Calculated properties

* Ti(SeO3)2 [P21]: r2SCAN+rVV10 energy of formation -1.67 eV per atom
* Gd2Ni [I4/mcm]: DFT (r2SCAN) energy of formation -0.17 eV per atom